Q: What does rev-vdW-DF2//r2SCAN+rVV10 give for the reaction AlI2* + F* + HI(g) → AlI3* + HF(g) at a top Al atom (originally bonded to 5 F) on α-AlF3(01-12), five-coordinated site (1.92 nm² slab cell) (remark: not checked against measurements; a state may be metastable)?
A: The reaction energy of the ligand's uptake is 1.38 eV.

Q: What does LDA give for a parallel bilayer of MoSi2N4 sliding from AbBcBbA BcCaCcB to AbBcBbA CaAbAaC stacking (stacking order: bottom → top, anions: uppercase) (remark: not checked against measurements)?
A: The lattice constant (fixed at the lone layer's) is 2.878 Å, the change in the electrostatic potential step (vacuum above minus below) is -271.2 mV, the switchable 2D polarization (half the magnitude of the change in the vertical dipole per area) is 1.201 pC/m, the sliding barrier is 9.74 meV per unit cell, the sliding barrier per area is 1.357 meV/Å² and the peak interlayer shear stress is 412 MPa.